Calculated properties

## MnO₃Sr₂ [Immm, no. 71], ε_[010] = -0.5%, uniaxial
rigid-ion Morse (force field) results
remark: doubtful: it relaxed to a cell whose proportions differ from the given one's by over 8%; without LO-TO splitting
maximum zone-center phonon frequency (no LO-TO splitting): 587 cm^-1

## BaCaOTe [P6₃mc, no. 186]
PBEsol results
C13: 32.64 GPa
C33: 60.28 GPa
C44: 22.91 GPa
ν_H: 0.329
longitudinal sound speed in the polycrystalline material: 3.700 km/s
transverse sound velocity v_t of the polycrystalline aggregate: 1.869 km/s

## AlCu₂GaS₄ [I4̄, no. 82]
ωB97X results
calculated bandgap energy: 7.37 eV

## W5Ru3 [P-4m2]
PBEsol results
remark: without LO-TO splitting
maximum zone-center phonon frequency (no LO-TO splitting): 268 cm^-1

## GaIn₂La₃ [P3̄m1, no. 164]
PBEsol results
bulk modulus K: 55 GPa

## Cu₆MoTi₂ [P6/mmm, no. 191]
r²SCAN results
ρ(300 K): 21.3 μΩ-cm

## Ga2AlPAs2 [Imm2]
r²SCAN results
remark: without LO-TO splitting
maximum zone-center phonon frequency (no LO-TO splitting): 419 cm^-1

## As₂CuSe₂Tl₃ [P4̄m2, no. 115]
r²SCAN results
volume per atom: 28.2 Å3/atom

## PbSi4C5 [I-4]
PBEsol results
remark: without LO-TO splitting
maximum zone-center phonon frequency (no LO-TO splitting): 808 cm^-1

## NbNiRh [I4mm, no. 107]
r²SCAN results
ρ_0λ within the basal plane: 13.20 10⁻¹⁶ Ω m²
ρλ product along [001]: 18.12 10⁻¹⁶ Ω m²

## BaGaInMg₂ [Fmm2, no. 42]
HISS results
calculated bandgap energy: 0.00 eV

## Mo₃S₂Se₄ [P3̄m1, no. 164]
r²SCAN+rVV10 results
crystallographic density D_x: 6.263 g/cm3
average nearest-neighbor distance: 2.503 Å
lattice constant a: 3.276 Å
c lattice constant: 19.05 Å
average distance from the Mo site to its 6 nearest neighbors: 2.503 Å

## TaW₄ [R3̄m, no. 166], (112̄0) biaxial strain, ε = -1%
r²SCAN results
lowest optical phonon frequency at Γ (imaginary shown as negative): 168.2 cm^-1

## CsKSiTe₄Zn [I222, no. 23]
PET-OMat-S+D3(BJ) (machine-learned potential) results
transverse sound velocity v_t of the polycrystalline aggregate: 1.517 km/s
θ_D^el: 156.3 K

## C₂GeSi₉ [Pmm2, no. 25], ε_[100] = +2.4%, uniaxial
PBEsol results
lowest optical phonon frequency at Γ (imaginary shown as negative): 79.04 cm^-1

## BeCd₃S₂Se₂ [R3m, no. 160], (101̄0) biaxial strain, ε = -0.5%
r²SCAN results
lowest optical phonon frequency at Γ (imaginary shown as negative): 27.55 cm^-1
average ε_∞: 5.811
orientationally averaged refractive index in the long-wavelength limit: 2.410